First-principles data

1. FeNiO2 (No. 156), ε_biax = -3.6% in the (0001) plane: PBE volume per atom 9 Å^3/atom
2. Al3P2Sb (No. 156): PBEsol Voigt–Reuss–Hill shear modulus 36.08 GPa, VRH-averaged elastic modulus E 92.49 GPa, elastic stiffness c11 122.1 GPa, elastic stiffness c12 45.62 GPa, elastic stiffness c13 39.66 GPa
3. MgZnO2 (Pmmn), +2% biaxial strain in the (010) plane: PBEsol volume per atom 10 Å^3/atom
4. Si6C5Ge (No. 156): r2SCAN (remark: doubtful: the average over energy may be far from the value at the Fermi level itself, and can even change the other way) DOS within ~0.4 eV of EF 0.132 states/eV per atom
5. ordered Mg0.5Cd0.5O (No. 156), in the MgZnO2 lattice: r2SCAN calculated Eg 1.4 eV
6. SrPd2As2 (No. 139), under 8 GPa pressure: MACE-MPA-0 (machine-learned potential) volume per atom 19 Å^3/atom
7. Cu2CdSnO4 (No. 12): PBEsol a-axis lattice constant 11.76 Å, b-axis length 3.258 Å, unit-cell parameter c 5.913 Å, density ρ 6.293 g/cm^3, average nearest-neighbor distance ⟨dNN⟩ 1.912 Å, β (conventional cell) 100.5 degrees
8. rock-salt zinc oxide (No. 225), ε_biax = +1.6% in the (001) plane: PBEsol hole effective mass (harmonic mean over directions) 0.749 m0, energy relative to the unstrained structure 3.113 meV atom⁻¹, mean in-plane stress (negative in compression) 3.224 GPa [measured: unstrained ZnO (wurtzite, P63mc): hole mass 0.59 m_e (single value)]
9. Cd5S2SeTe2 (No. 160), under uniaxial strain of -2.25% in the [0001] direction: PET-MAD-S 1.6 (machine-learned potential) volume per atom 30 Å^3/atom
10. lead dioxide (PbO2), 2D form: HSE06@PBE ionization potential (IP) 9.3 eV
11. γ-CuTi-type ZrAg, ε_biax = -1.5% in the (100) plane: r2SCAN DOS within ~0.2 eV of EF 0.542 states/eV per atom, mean magnitude of the group velocity on the Fermi surface 4.981 10⁵ m/s, energy relative to the unstrained structure 4.149 meV atom⁻¹, mean in-plane stress (negative in compression) -2.209 GPa
12. Sc3C2Br (P-3m1): SevenNet-0 (machine-learned potential) bulk modulus 99 GPa
13. NbMoCo4 (No. 216): PBE DOS within ~0.2 eV of EF 1.796 states/eV per atom
14. TaMoIr3Co3 (Pm): r2SCAN (remark: doubtful: it includes the strain energy of another functional's geometry) enthalpy of formation -0.3 eV/atom
15. K4AlTaCl12 (No. 166): HSE06@PBE calculated min. direct gap 2.888 eV
16. AlBN2 (No. 160), under uniaxial strain of -0.5% in the [0001] direction: LDA energy relative to the unstrained structure 0.418 meV atom⁻¹, uniaxial stress (tension positive) -3.359 GPa